Simulation summary

formula  system  functional  remark  result
amorphous ternary oxide containing indium and gallium in a mole ratio of 1 to 2  O atom (bonded to 1 In and 2 Ga; 3.00 Å from the defect) at interstitial H (charge +1; as a hydroxyl; nearest metals Ga at 2.3 Å, Ga at 2.4 Å, In at 2.5 Å, Ga at 3.0 Å and In at 3.0 Å)  r2SCAN  not checked against measurements; a learned potential made the glass; without the cell's charged background, about 0.2 eV higher per unit of positive charge; with the core hole its sign may differ  initial-state O 1s core-level binding energy shift relative to the O average in the defect-free film 0.25 eV; O 1s BE shift (initial state only, same atom, defective minus pristine) -0.19 eV
F⁻-mediated splitting of Si(OH)₂F-OSiH₃ (SiO₂ model cluster) at its Si–O bond under aqueous conditions  6 further explicit waters, etchant at 1 mol/L, associative path  ωB97M-V/SMD//B3LYP-D4  this method missed its lab check  overall free-energy barrier ΔG‡ (25 °C, largest climb from the reactants or any earlier minimum) 62.8 kJ mol⁻¹; log10 of the reaction rate per bond in 1/s from the Eyring equation at 25 °C with 1 M etchant 1.8; dilute-limit log k at 25 °C (k = second-order Eyring rate constant per bond in M⁻¹ s⁻¹) 2.9